First-principles data

Calculations on GdCN2F (space group #63) with SevenNet-0 (machine-learned potential) yield a frequency of the lowest Γ-point optical mode (negative values denote imaginary frequencies) of 84.79 cm^-1.
With vdW-DF-C09, we obtain for VMn3Te8 (space group #166) a density of states N(E) averaged over approximately EF ± 0.4 eV of 0.578 states/eV per atom, a spin polarisation in the vicinity of the Fermi level of 23.57 % and a max. atomic spin moment ms of 3.061 μB.
With DFT (r2SCAN), we obtain for PbFCl-type CaFCl (-2.4% (001) biaxial strain) a frequency of the lowest Γ-point optical mode (negative values denote imaginary frequencies) of 142.8 cm^-1.
Calculations on Mo2Co3Al (space group Cmmm) (at 6 GPa) with vdW-DF2 yield a density of states N(E) averaged over approximately EF ± 0.2 eV of 0.863 states/eV per atom.
With PBEsol+SOC, we obtain for UPt2 (space group #63) (remark: doubtful) a magnetic moment of 0.23 μ_B/atom.
With hybrid DFT (HSE06), we obtain for CuZnS2O8 (space group C2/m) (+1.5% biaxial strain in the (001) plane) a cell volume per atom of 11.6 A^3/atom.
Calculations on CoNi5 (space group #123) with DFT (PBEsol) yield a density of states N(E) averaged over approximately EF ± 0.2 eV of 1.372 states/eV per atom, a spin polarisation in the vicinity of the Fermi level of -75.61 %, a Hill-averaged shear modulus GH of 115.7 GPa, a modulus of elasticity (Hill average) of 298.0 GPa, an elastic tensor component C11 of 428.1 GPa and an elastic tensor component C12 of 94.46 GPa.
Calculations on FeNiMn2O6 (space group #146) with DFT (r2SCAN) (remark: not the ground state) yield a magnetic moment of 1.20 μ_B/atom.
Calculations on Ga2Al2NAs3 (space group #115) with DFT (r2SCAN) yield a computed minimum direct band gap of 0.809 eV.
With r2SCAN+D3(BJ), we obtain for neon (space group #225) (remark: doubtful: two programs disagree under rVV10) a cell volume per atom of 17.3 A^3/atom.
Calculations on TiV2W (space group #71) with HSE12s yield a computed band gap Eg of 0.00 eV.
Calculations on Ba7Y3C2 (space group #65) with DFT (PBEsol) (remark: without LO-TO splitting) yield a maximum zone-center phonon frequency (no LO-TO splitting) of 333 cm^-1.
Calculations on Bi2Sb4SeTe8 (space group P3m1) with HSE06+D3 yield a cell volume per atom of 32.3 A^3/atom.
Calculations on Fe6GaTl (space group #123) with optB86b-vdW (remark: doubtful: it includes the strain energy of another functional's geometry) yield a formation energy from the elements of 0.14 eV per atom.
Calculations on In4Al2Sb3As3 (space group #115) (+2.4% (001) biaxial strain) with hybrid DFT (HSE06) yield a computed minimum direct band gap of 0.290 eV and a median optical transition energy of 3.686 eV.
Calculations on CF4 (space group C2/c) (at 4 GPa) with HISS yield a computed minimum direct band gap of 14.27 eV.
With MACE-MPA-0 (machine-learned potential), we obtain for Pt3RhCo6 (space group #156) a cell volume per atom of 13.1 A^3/atom.
With hybrid DFT (HSE06), we obtain for Cr3W6Mo2 (space group C2/m) a formation energy from the elements of 0.37 eV per atom.
With SevenNet-l3i5 (machine-learned potential), we obtain for Pd3In2 (space group #70) a frequency of the lowest Γ-point optical mode (negative values denote imaginary frequencies) of -47.30 cm^-1.
With DFT (r2SCAN), we obtain for Hf5TaVC3 (space group P3m1) a formation energy from the elements of -0.52 eV per atom.
Calculations on ScHf3C2Se2 (space group P3m1) with mBEEF yield a density of states N(E) averaged over approximately EF ± 0.2 eV of 0.305 states/eV per atom.
Calculations on HfPt2Se5Te (space group #8) with rev-vdW-DF2 (remark: doubtful: the gap is so narrow that the bands may be inverted) yield a harmonic average of the effective mass of holes over crystal directions of 0.727 m_0.
Calculations on BaEu2Cu6Al3 (space group #12) (+2.4% (010) biaxial strain) with DFT (PBEsol) yield a density of states N(E) averaged over approximately EF ± 0.4 eV of 1.461 states/eV per atom, a spin polarisation in the vicinity of the Fermi level of 64.98 %, a max. atomic spin moment ms of 6.780 μB and an average in-plane normal stress (+ tensile, − compressive) of 2.578 GPa.
Calculations on Ti4Ru3Cu (space group #47) with DFT (r2SCAN) yield a unit-cell edge length a of 3.075 angstrom, a lattice parameter b of 4.327 angstrom, a unit cell dimension c of 8.676 angstrom, a mass density of 8.030 g/cm3 and an average distance from each atom to its closest neighbor of 2.652 angstrom.